Computed values

Crystal & Symmetry & System & Theory & Result \\
\hline
ordered LiCl$_{0.75}$Br$_{0.25}$ & Pm$\bar{3}$m & +2.4% (001) biaxial strain, out-of-plane dimension fixed & GGA-PBEsol & energy relative to the unstrained cell 4.475 meV/atom; mean in-plane stress, positive in tension 1.620 GPa \\
In4P2AsSb & P3m1 & -1% biaxial strain in the (0001) plane & r²SCAN & energy relative to the unstrained cell 2.190 meV/atom; mean in-plane stress, positive in tension -1.250 GPa \\
Ag$_{2}$Au$_{2}$SnPbO$_{4}$ & C2 & biaxially strained by +1% in the (001) plane & GGA-PBEsol & energy relative to the unstrained cell 0.704 meV/atom; mean in-plane stress, positive in tension 0.672 GPa \\
FeRhCoSi & F-43m & -1% uniaxial strain along [001] & MACE-MPA-0 (machine-learned potential) & energy relative to the unstrained cell 0.343 meV/atom; uniaxial stress, positive in tension -0.924 GPa \\
B$_{3}$N$_{2}$P & I$\bar{4}$m2 & uniaxial [110] strain of -0.8% & GFN1-xTB (tight binding) & energy relative to the unstrained cell 0.684 meV/atom; uniaxial stress, positive in tension -3.513 GPa \\
ordered LiNbSe$_{1.5}$S$_{0.5}$ & P3m1 & uniaxial [11$\bar{2}$0] strain of -1.5% & GGA-PBEsol & energy relative to the unstrained cell 1.901 meV/atom; uniaxial stress, positive in tension -2.411 GPa \\
yttrium orthoniobate & P2/c & uniaxial [100] strain of +1.2% & r²SCAN & energy relative to the unstrained cell 1.340 meV/atom; uniaxial stress, positive in tension 2.950 GPa \\
rutile hafnium dioxide & - & biaxially strained by -1% in the (001) plane & GGA-PBEsol & energy relative to the unstrained cell 3.226 meV/atom; mean in-plane stress, positive in tension -3.940 GPa \\
CdInGaSe$_{2}$Te$_{2}$ & C2 & uniaxial [001] strain of +1.2% & GGA-PBEsol & energy relative to the unstrained cell 0.384 meV/atom; uniaxial stress, positive in tension 0.343 GPa \\
RbBa$_{2}$TaO$_{5}$ & Immm & biaxially strained by +1.6% in the (010) plane & GGA-PBEsol & energy relative to the unstrained cell 5.621 meV/atom; mean in-plane stress, positive in tension 3.165 GPa \\
ordered Mg$_{0.5}$Zn$_{0.5}$Se & R$\bar{3}$m & biaxially strained by -1% in the (0001) plane & r²SCAN & energy relative to the unstrained cell 2.006 meV/atom; mean in-plane stress, positive in tension -1.605 GPa \\
zinc(II) sulfide & P3m1 & biaxially strained by +1% in the (10$\bar{1}$0) plane & Stillinger-Weber (force field) & energy relative to the unstrained cell 1.137 meV/atom; mean in-plane stress, positive in tension 0.901 GPa \\
SnSi3 & Imm2 & -0.8% uniaxial strain along [001] & mBEEF & energy relative to the unstrained cell 0.652 meV/atom; uniaxial stress, positive in tension -1.104 GPa \\
WMo3S8 & P-6m2 & +2.25% shear strain between [1-100] and [0001] & r²SCAN+D3(BJ) & energy relative to the unstrained cell 0.468 meV/atom; shear stress 0.365 GPa \\
CsRbHOCl & P1 & biaxially strained by -0.75% in the (001) plane & r²SCAN & energy relative to the unstrained cell 0.348 meV/atom; mean in-plane stress, positive in tension -0.268 GPa \\
MgAg2SnSe4 & I-42m & +1% biaxial strain in the (100) plane & SevenNet-l3i5+D3(BJ) (machine-learned potential) & energy relative to the unstrained cell 0.449 meV/atom; mean in-plane stress, positive in tension 0.262 GPa \\
CaSr3S4 & P4/mmm & +1.5% biaxial strain in the (100) plane & r²SCAN & energy relative to the unstrained cell 4.090 meV/atom; mean in-plane stress, positive in tension 1.606 GPa \\
cubic antiperovskite Sr$_{3}$SnO & - & biaxially strained by +2.4% in the (001) plane & GGA-PBEsol & energy relative to the unstrained cell 9.601 meV/atom; mean in-plane stress, positive in tension 2.313 GPa \\
CoPtF$_{6}$ & R$\bar{3}$ & biaxially strained by -0.8% in the (10$\bar{1}$0) plane & SevenNet-l3i5 (machine-learned potential) & energy relative to the unstrained cell 0.336 meV/atom; mean in-plane stress, positive in tension -0.507 GPa \\
ordered GaP$_{0.2}$As$_{0.6}$Sb$_{0.2}$ & R3m & uniaxial [11$\bar{2}$0] strain of +2.25% & AM05 & energy relative to the unstrained cell 3.419 meV/atom; uniaxial stress, positive in tension 2.077 GPa \\
CdHgSeTe & Pm & +0.8% uniaxial strain along [001] & r²SCAN & energy relative to the unstrained cell 0.253 meV/atom; uniaxial stress, positive in tension 0.315 GPa \\
NaCaLaF6 & P3 & -3% biaxial strain in the (0001) plane & PET-OMat-S (machine-learned potential) & energy relative to the unstrained cell 9.406 meV/atom; mean in-plane stress, positive in tension -3.758 GPa \\
strontium titanium oxide & R$\bar{3}$ & biaxially strained by +1.5% in the (10$\bar{1}$0) plane & vdW-DF-cx & energy relative to the unstrained cell 3.687 meV/atom; mean in-plane stress, positive in tension 2.938 GPa \\
AlBAs$_{2}$ & P$\bar{4}$m2 & +1.5% (001) biaxial strain, out-of-plane dimension fixed & optB88-vdW & energy relative to the unstrained cell 5.019 meV/atom; mean in-plane stress, positive in tension 2.789 GPa \\
chalcopyrite CuGaTe2 & I-42d & +1.5% uniaxial strain along [001], other dimensions held & MACE-MPA-0 (machine-learned potential) & energy relative to the unstrained cell 1.346 meV/atom; uniaxial stress, positive in tension 1.005 GPa \\
Sr$_{2}$OI$_{2}$ & Ibam & biaxially strained by +1% in the (100) plane & GGA-PBEsol & energy relative to the unstrained cell 0.761 meV/atom; mean in-plane stress, positive in tension 0.395 GPa \\
B20 NiSi & P213 & +2.4% uniaxial strain along [001], other dimensions held & PET-MAD-S 1.6 (machine-learned potential) & energy relative to the unstrained cell 3.075 meV/atom; uniaxial stress, positive in tension 3.626 GPa \\
BaYCuS$_{3}$ & Cmcm & strained +3.38% in shear between [001] and [010] & r²SCAN+D3(BJ) & energy relative to the unstrained cell 1.327 meV/atom; shear stress 0.566 GPa \\
InGa$_{5}$BAs$_{7}$ & R3m & uniaxial [0001] strain of -3% & PET-OMAD-S+D3(BJ) (machine-learned potential) & energy relative to the unstrained cell 8.227 meV/atom; uniaxial stress, positive in tension -4.078 GPa \\
ordered Mg$_{0.6}$Zn$_{0.4}$Se & I$\bar{4}$m2 & uniaxial ε_[110] = +3%, ε$_{⊥}$ = 0 & MACE-MPA-0 (machine-learned potential) & energy relative to the unstrained cell 4.656 meV/atom; uniaxial stress, positive in tension 1.926 GPa \\
ordered Mg$_{0.25}$Zn$_{0.75}$O & I$\bar{4}$2m & uniaxial [100] strain of -0.5% & r²SCAN & energy relative to the unstrained cell 0.063 meV/atom; uniaxial stress, positive in tension -0.288 GPa \\
cesium hexafluoroiodate(V) & R$\bar{3}$ & +2% (10$\bar{1}$0) biaxial strain, out-of-plane dimension fixed & GGA-PBEsol & energy relative to the unstrained cell 0.924 meV/atom; mean in-plane stress, positive in tension 0.359 GPa \\